Calculated properties

With MACE-MPA-0 (machine-learned potential), we obtain for GaAuY (P6₃mc) (on the lattice of YAuSi) a lowest optical phonon at the zone centre (negative if imaginary) of 62.33 cm⁻¹.